Task: estimate the r2SCAN result for alpha-KHF<sub>2</sub> (I4/mcm, No. 140) (remark: the highest of several in any direction).
Answer: LO(Γ) frequency 1785 cm⁻¹